Simulation summary

A defect pair of interstitial oxygen and nitrogen on a lattice site in germanium (Ge) (at the measured lattice, charge 0, C1 symmetry, local vibrational mode: the 2nd highest of 4) was studied in r²SCAN (remark: the cell may be too small), where its proportion of the vibrational mode's kinetic energy localised on the nitrogen of the defect equals 0.90, its kinetic energy distribution (KED) fraction for one germanium atom 1.76 Å from the defect's oxygen equals 0.04, its kinetic energy distribution (KED) fraction for one germanium atom 1.93 Å from the defect's nitrogen equals 0.04, its proportion of the vibrational mode's kinetic energy localised on the oxygen of the defect equals 0.03 and its displacement angle θ relative to ⟨110⟩ (defect N) equals 5 °.

the decomposition of surface-bound MoO2I2 to surface-bound MoOI2 and O on Mo(110) already carrying 10.7 O adatoms per nm² (lateral cell area: 1.12 nm²) was studied in harmonic transition-state theory on RPBE//rev-vdW-DF2 (remark: the layer rearranges into a higher form than its reference, and a lower one may exist; it may split as it lands; the layer has a lower arrangement that the search missed; the barrier may be far too high, as the path may not begin at the reactant's lowest pose), where its log₁₀ of the forward rate constant k_f (s⁻¹) at 200 °C equals 7.4, its log₁₀ of the forward rate constant k_f (s⁻¹) at 300 °C equals 8.3 and its log₁₀ of the forward rate constant k_f (s⁻¹) at 400 °C equals 8.9.

the reaction Ru(dmpd)2* → Ru(dmpd)* + dmpd* on Ru(0001) precovered with 0.6 dmpd per nm² (1.59 nm² cell, dmpd: 2,4-dimethylpentadienyl) was studied in harmonic transition-state theory on optB88-vdW//rev-vdW-DF2 (remark: the same calculation in rev-vdW-DF2 missed its lab check on clean surfaces' barriers; the path may rise further; any barrier to entering the layer is left out; only an estimate, as no saddle converged; may be too fast, as any rise to the separated fragments isn't counted), where its common logarithm of the reaction probability per surface collision from the gas phase at 300 °C, layer blocking not included equals -1.5.

The band of the rock of CH3 bonded to C (the higher in wavenumber of 2 such; 2 modes per cell) at the reacting site after the step O-H* + Hf(MeCp)2Me(OMe) → O-Hf(MeCp)2Me* + MeOH on α-cristobalite SiO2(101) slab bearing 4.9 single silanols (≡Si-OH) per square nanometer of surface (A_cell = 1.6 nm²) was studied in r²SCAN+rVV10 (remark: the product may have lower forms), where its weight of the assigned motion in the band equals 72 %.

The reaction O(surface) + 2 HF(g) → 2 F(surface) + H2O(g) on rearranged form of fluorinated α-Al2O3(1-102), with terminal F and bridging F, after replacing 1.6 O per nm² by 2 F each (A = 1.22 nm² per surface cell) was studied in RPA@PBEsol//r²SCAN+rVV10 (remark: not checked against measurements; a rebuilt layer, which a real surface needn't reach), where its mean reaction energy between zero coverage and this coverage equals -1.72 eV.

H2O2* dissociation to 2 OH* on W(110) was studied in optB88-vdW//rev-vdW-DF2 (remark: the same calculation in rev-vdW-DF2 missed its lab check; no saddle, as the path falls straight to the products; a reactant or product has no intact minimum), where its barrier along the proposed path, relative to the gas-phase reactant equals -0.97 eV.

Interstitial chlorine in hafnium mononitride (HfN) (Fm-3m, No. 225) (Cl on the N site with the host atom pushed off it, p(Cl2) = 1 bar, assuming no compound formation) was studied in RPBE on rescaled r²SCAN geometries (remark: not checked against measurements; the small cell strains the interstitial, raising its energy), where its common logarithm of the equilibrium Cl-to-host atom ratio in solid solution at 100 °C equals -105.2, its common logarithm of the equilibrium Cl-to-host atom ratio in solid solution at 400 °C equals -60.3 and its common logarithm of the equilibrium Cl-to-host atom ratio in solid solution at 800 °C equals -39.4.

Within r²SCAN+rVV10, one H2O molecule in vitreous GeSe (lowest-energy interstitial site of one cell, centre 2.92 Å from the nearest pristine host atom, shortest contact with the host H···Se 2.56 Å) (remark: not checked against measurements; a learned potential made the glass) is found to have a solution energy E_sol (gas-phase reference, negative = bound) of -0.54 eV and a zero-point correction to the dissolution energy of 0.06 eV.

Sn on Hf's site next to interstitial Li in monoclinic HfO2 (P21/c) (net spin 0 μB at charge +1 and 1 μB at charge 0) was studied in r²SCAN (remark: one charge is never the lowest (negative U); this method missed its lab check), where its charge-state transition level (+/0) referenced to the VBM equals 3.78 eV and its donor ionization energy (+/0) equals 0.81 eV.

Within r²SCAN, a freestanding 0.22 nm thick membrane with (100) surface orientation, made of tantalum mononitride (TaN) (Fm-3m, No. 225) (number of atomic layers N = 1) (remark: this method missed its lab check on elements' work functions; magnetic here, unlike the bulk, perhaps spuriously) is found to have a work function of 3.98 eV.

Bi on Si's site next to Bi on Si's site in diamond cubic Si (Fd-3m) (net spin 1 μB at charge +1 and 0 μB at charge 0) was studied in HSE06 + one-dimensional multiphonon theory (remark: one charge is never the lowest (negative U); it has rearranged away from the named sites; the pair isn't bound at some charges; one vibration describes it poorly; such values missed their lab check badly, and real capture can be far faster), where its hole capture cross section by direct multiphonon emission at room temperature for the defect in charge state 0 equals 2e-24 cm², its hole capture cross section by direct multiphonon emission at 450 K for the defect in charge state 0 equals 4.2e-22 cm² and its C_p (300 K, direct multiphonon capture, defect charge q = 0 before capture) equals 3.1e-17 cm³/s.

Within r²SCAN+rVV10, a surface Al atom (bonded to 5 Al, and to O and N of the adsorbate; 0.4 Å above the adsorbate-free surface's top heavy atom) beside intact adsorbed N2O on pristine Al(111) (areal coverage of 0.91 per square nanometer) (remark: at best metastable, as a reacted form is lower) is found to have a smallest bond length d(Al–Al) of 2.74 Å, a longest Al–Al bond length of 3.00 Å, an interatomic distance of the Al-O bond (substrate to adsorbate) of 1.91 Å and an interatomic distance of the Al-N bond (substrate to adsorbate) of 2.02 Å.

Within r²SCAN with half a core hole, the O atom (of those within 4 Å) whose 1s level changes most at an O vacancy (charge 0) in In-Ga-Zn oxide (amorphous, 3:2:1 metal atomic ratio) (remark: such values missed their lab check; a learned potential made the glass; some sites may ionize in a larger cell; some sites aren't minima in HSE06; some sites include a lasting rearrangement of the glass) is found to have a mean O K-edge absorption onset over the 7 sites bonded to 1 In, 1 Ga and 1 Zn (cross-section threshold 0.25 Mb, 1 eV broadening, calibrated to the measured ZnO peak) of 531.60 eV, a normalized first moment of the O K-edge absorption spectrum over 528–548 eV (1 eV broadening, calibrated to the measured ZnO peak, 32-site average) of 538.65 eV, an O K-edge XANES centroid energy (min. of 32 sites, range 528–548 eV, broadening 1 eV, calibrated to the expt. ZnO peak) of 537.75 eV, a center of gravity of the O K-edge absorption spectrum between 528 and 548 eV (broadened by 1 eV, calibrated against the measured peak of ZnO, highest of 32 sites) of 539.56 eV, a 1σ of the O K-edge XANES centroid (N = 32 sites) of 0.45 eV and an O K-edge XAS centroid (528–548 eV, 1 eV broadening, calibrated to the measured ZnO peak), averaged over the 7 sites bonded to 2 In and 1 Ga of 538.57 eV.

A Zn atom (bonded to 3 O at 1.87 to 1.97 Å) in In-Zn-O in the amorphous phase (In:Zn at. ratio 2:1) (defect-free, melt-quenched sample 6) was studied in r²SCAN with semicore states (remark: such values missed their lab check; a learned potential made the glass), where its ⁶⁷Zn quadrupolar coupling constant C_Q equals 51.1 MHz.

zinc blende Zn0.67Mg0.33O with Al on 8.33% of the cation sites and compensating vacancies on 4.17% of the cation sites (stress-free, one quasi-random Zn26Mg16Al4O48 cell) was studied in r²SCAN+rVV10, where its average Bader charge per Zn atom equals 1.27 e, its average Bader charge per Mg atom equals 1.73 e, its average Bader charge per Al atom equals 2.56 e and its average Bader charge per O atom equals -1.48 e.

the fourth transition state in the aqueous cleavage of the Si-N bond of Si(NHSiH3)F2-NHSiH3 (a cluster model of silicon nitride) by HF with HCl (3 further explicit waters, etchant at 1 mol/L, its parts already together, associative path; at this point: H transfer) was studied in ωB97M-V/SMD//B3LYP-D4, where its Si(central)–N(leaving) Wiberg index equals 0.44, its partial charge on the central Si from IAO population analysis equals 1.91 e and its intrinsic atomic orbital (IAO) charge of the departing nitrogen equals -0.94 e.

Within r²SCAN, oxygen vacancy near the a-La2O3/a-HfO2 interface (site in the amorphous HfO2 film, 4.3 Å off interface 1, CN = 3 (Hf), electron chemical potential at the a-La2O3 VBM, with respect to O2 molecules) (remark: one site in one model; not checked against measurements) is found to have a ΔH_f (q = +1) of 4.40 eV and a ΔH_f (q = 0) of 6.92 eV.

A defect pair of a native gallium interstitial and a substitutional magnesium impurity at the gallium site in β-gallium(III) oxide (charge 0, on the Ga site with 6 O at 1.94 to 2.08 Å, atom: Mg with 6 O at 1.90 to 2.24 Å and 1 Ga at 2.56 Å, part of the defect) was studied in PBEsol ΔSCF on r²SCAN geometries (remark: such values missed their lab check, which had only other elements; the frozen core may make Mg's shifts 10 to 20% too large), where its Mg 2p core-level shift with respect to Mg_Ga in the -1 charge state equals 1.05 eV.

An O atom (bonded to 2 In, 1 Ga and 1 Zn; 3.42 Å from the defect) at interstitial H (charge -1; as a hydroxyl; nearest metals Ga at 2.3 Å, Zn at 2.4 Å, Zn at 2.7 Å, In at 2.8 Å and Ga at 2.8 Å) in In-Ga-Zn oxide (amorphous, 1:3:2 metal atomic ratio) was studied in LAK on r²SCAN geometries (remark: such values missed their lab check; a learned potential made the glass; metals trap two of the electrons, and in HSE06 such forms are almost never as stable as charge +1; includes a lasting rearrangement of the glass), where its nuclear quadrupole coupling constant C_Q of ¹⁷O equals 2.87 MHz.

Within transition-state theory with Eckart tunneling on ωB97M-V//ωB97X-D3(BJ), the gas-phase abstraction Nb(N(CH3)2)5 + CH3 → Nb(CH3NCH2)(N(CH3)2)4 + CH4 (remark: not checked against measurements) is found to have a log₁₀[k_∞(100 °C)/(cm³ molec⁻¹ s⁻¹)] of -17.1, a log₁₀[k_∞(200 °C)/(cm³ molec⁻¹ s⁻¹)] of -16.3, a log₁₀[k_∞(300 °C)/(cm³ molec⁻¹ s⁻¹)] of -15.8 and a log₁₀[k_∞(400 °C)/(cm³ molec⁻¹ s⁻¹)] of -15.3.

Within r²SCAN on HSE06 geometries, chromium on a lattice site in diamond (carbon) (charge -1, spin 1/2, about D2d symmetry, nucleus: C with 4 C at 1.50 to 1.56 Å, 2.57 Å from the atom with the most spin, mean of 8 alike) (remark: in a test radical the isotropic part was over 25% off the all-electron value) is found to have an isotropic ¹³C hyperfine coupling constant of 2.99 MHz and a dipolar ¹³C hyperfine coupling constant T (A∥ = a_iso + 2T) of 1.42 MHz.

Within ωB97M-V with measured sublimation enthalpies, the reaction CoCp(CO)2(g) + 4 O3(g) → Co(s) + 7 CO2(g) + 5/2 H2(g) (remark: this method missed its lab check) is found to have an enthalpy change of the reaction at 298 K of -34.69 eV.

the gas-phase ligand exchange Rh(EtCp)(CO)2 + AlH3 → RhH(CO)2 + AlH2(EtCp) was studied in r²SCAN-D4//ωB97X-D3(BJ) (remark: not checked against measurements), where its TS enthalpy at 298 K relative to separated reactants (singlet pathway, step 1 of 2) equals 6.3 kJ/mol.

Within r²SCAN, an SnS-type monolayer of Pb2STe (Pb and S above, Pb and Te below) (in a form with no polar shift, on its own relaxed lattice) (remark: not checked against measurements) is found to have a total energy minus that of the polar form of 69.46 meV per 4-atom cell.

Within G0W0@ωB97X-D3(BJ)//ωB97X-D3(BJ), gaseous Zn(NHtBu) (name: (tert-butylamido)zinc) (remark: not checked against measurements) is found to have a negative of the energy of occupied level 7 relative to vacuum, counted from the highest, degenerate levels grouped of 12.1 eV, a negative of the energy of occupied level 8 relative to vacuum, counted from the highest, degenerate levels grouped of 12.9 eV, a negative of the energy of occupied level 9 relative to vacuum, counted from the highest, degenerate levels grouped of 13.0 eV, a negative of the energy of occupied level 10 relative to vacuum, counted from the highest, degenerate levels grouped of 13.7 eV, a negative of the energy of occupied level 11 relative to vacuum, counted from the highest, degenerate levels grouped of 14.0 eV and a negative of the energy of occupied level 12 relative to vacuum, counted from the highest, degenerate levels grouped of 15.0 eV.

an excess Hf atom in non-crystalline Si3N4 (net charge +1, Fermi energy at midgap, cell average over ground-state sites) was studied in r²SCAN (remark: not checked against measurements; a learned potential made the glass; the guest binds to a flaw of the glass in some cells; charge or spin leaves the guest in some cells), where its solution energy with bulk hafnium as the reference state equals 0.01 eV and its E_sol vs. isolated Hf atom equals -6.36 eV.

Vacancy-mediated migration of iron in platinum dialuminide (PtAl2) (Fm-3m, No. 225) (substituting for Al, as a complex with a vacant Al site) was studied in optB86b-vdW on r²SCAN geometries (remark: not checked against measurements; activation energies built on it missed their lab check), where its migration barrier in all three dimensions equals 0.88 eV and its energy of the highest solute–vacancy exchange transition state above the lowest-energy solute–vacancy pair equals 0.86 eV.

Within r²SCAN+rVV10, InMe3 adsorbed on GaN(0001), with H on three in four of the top Ga atoms (coverage 0.95 per nm², reacted: split into InCH3 (on Ga), CH3 (on Ga) and CH4 (with H from the surface, unbound), 2 In-C bonds opened) (remark: not checked against measurements; the slab has an unscreened polarization field; other products may be lower) is found to have an adsorption energy with surface reaction, referenced to the gas-phase molecule (exothermic negative) of -3.01 eV.

Within TASK, nitrogen on the oxygen site near the interface of a-HfO2 on a-In3GaZn2O8 (z = 2.6 Å into amorphous In3GaZn2O8, with z = 0 at interface 1) (remark: one site in one model; a metastable level in HSE06; the glass itself may hold the carrier; includes a wider rearrangement of the stack; its depth differs with its charge; the same calculation in HSE06 missed its lab check) is found to have a defect level (+4/+3) above E_V of a-In3GaZn2O8 of 1.12 eV and a defect level (+3/+2) above E_V of a-In3GaZn2O8 of 1.14 eV.

An O atom (bonded to 3 Ga; 3.55 Å from the defect) at an O vacancy (charge 0; the missing O was bonded to 2 In and 2 Ga; nearest metals Ga at 1.5 Å, In at 1.8 Å, In at 2.2 Å, Ga at 2.5 Å and Ga at 3.7 Å) in In-Ga-O in the amorphous phase (In:Ga at. ratio 1:2) was studied in r²SCAN (remark: such values missed their lab check; a learned potential made the glass), where its nuclear quadrupole coupling constant C_Q of ¹⁷O equals 6.03 MHz and its EFG tensor asymmetry equals 0.28.

Within r²SCAN, an O atom (bonded to 2 Ga and 1 Zn; 2.78 Å from the defect) at interstitial H (charge -1; as H on metal; nearest metals Ga at 1.6 Å, Zn at 2.1 Å, Zn at 2.8 Å, Ga at 2.9 Å and Zn at 3.5 Å) in Ga-Zn-O in the amorphous phase (Ga:Zn at. ratio 2:1) (remark: not checked against measurements; a learned potential made the glass; usually not the lowest form at this charge; includes a lasting rearrangement of the glass; without the cell's charged background, about 0.2 eV higher per unit of positive charge; with the core hole its sign may differ) is found to have an initial-state O 1s core-level shift (CLS) from the mean O binding energy in the defect-free film of -0.47 eV and a ΔE_B(O 1s, initial state) with respect to the same site in the defect-free cell of -0.09 eV.

Within BEEF-vdW on rev-vdW-DF2 geometries, an ordered monolayer of the alkyne C10H18 (R-C≡CH → RCC* + ½ H2, R = octyl) on pristine Ir(111) (surface density 4.49 molecules per nm², 2 in each cell) (remark: this kind of calculation missed its lab check; such changes were mostly too negative) is found to have a work function change upon coating of -1.76 eV.